First-principles data

the reaction Ru(dmbd)(CO)3* → Ru(CH3C(CH)C(CH2)CH3)(CO)3* + H* on Ru(0001) precovered with 7.5 O per nm², 1.59 nm² cell, dmbd: 2,3-dimethylbutadiene by harmonic transition-state theory on rev-vdW-DF2 (remark: this method missed its lab check on clean surfaces' barriers; an adsorbed state may be short-lived; may be too fast, as any rise to the separated fragments isn't counted) => log10 of the forward rate constant in s⁻¹ at 200 °C 4.4, log10 of the forward rate constant in s⁻¹ at 300 °C 6.1, log10 of the forward rate constant in s⁻¹ at 400 °C 7.3
cubic RuAl (ruthenium monoaluminide) (space group #221), freestanding 1.9 nm (110) film, 9 atomic layers, with 7.9 F atoms/nm² adsorbed in an ordered layer on the top face, 300 K, current along [001] by PBEsol on rescaled r2SCAN geometries (remark: not checked against measurements) => conductance per unit width in the ballistic limit (Fermi energy shifted by -0.2 eV) 28.5 G₀/nm, conductance per unit width in the ballistic limit (Fermi energy shifted by -0.1 eV) 28.2 G₀/nm, conductance per unit width in the ballistic limit (Fermi energy shifted by +0.1 eV) 27.1 G₀/nm, conductance per unit width in the ballistic limit (Fermi energy shifted by +0.2 eV) 23.4 G₀/nm